- Zr-Mn compound Zr2Mn in P-3m1: r2SCAN meta-GGA absorption of a small sphere in water (400 to 700 nm) 14 μm²/μm³, absorption of a small sphere in water (700 to 1350 nm) 4.0 μm²/μm³
- HfIn2Li2Pd2Sc in P-4m2: r2SCAN meta-GGA unscreened plasma energy of free electrons 2.67 eV, least unscreened plasma energy over polarisations 2.41 eV, lowest plasmon 0.83 eV, width of clear window above plasmon 0.00 eV, sunlight absorbed by an opaque piece 54 %, daylight through a 10 nm film 26 %
- LiThBr5 in C2/c: r²SCAN+rVV10 electron density of states mass 25 m_e, effective density of conduction states at 300 K 3.1e+21 per cm³, distance to the next conduction band 0.00 eV, hole mass 6.2 m_e, hole density of states mass 12 m_e, effective density of valence states at 300 K 9.9e+20 per cm³
- Mn-Pt-Zn compound Mn2Pt9Zn in P4/mmm: r2SCAN meta-GGA electrons per atom (filled shells, Mn 3d) 5.5, band centre from the Fermi level (filled shells, Mn 3d) -2.88 eV, electrons per atom (filled shells, Pt 5d) 9.0, band centre from the Fermi level (filled shells, Pt 5d) -3.44 eV, electrons per atom (filled shells, Zn 3d) 10, band centre from the Fermi level (filled shells, Zn 3d) -7.16 eV
- ClCuNbO3 in P-1: r²SCAN+U electrons per atom (filled shells, Cl 3p) 5.5, band centre from the valence band top (filled shells, Cl 3p) -2.03 eV
- Ta-Ru-Pt compound Ta2RuPt in I4/mmm: r2SCAN meta-GGA plasma frequency 6.35 eV, rms Fermi velocity 6.30 ×10⁵ m/s, resistivity times mean free path 8.14 ×10⁻¹⁶ Ω m², lowest plasma frequency 4.95 eV, highest plasma frequency 6.95 eV, resistivity times mean free path along best axis 6.83 ×10⁻¹⁶ Ω m²
- Pt5ZnGe in P4/mmm: r2SCAN meta-GGA reflectance (450 nm) 65 %, reflectance (550 nm) 62 %, reflectance (633 nm) 58 %, reflectance (650 nm) 59 %
- VSbS3 in Pnma: r²SCAN+rVV10 hole mass (along c) 0.64 m_e, hole mass (along b) 1.1 m_e, hole mass (along a) 1.6 m_e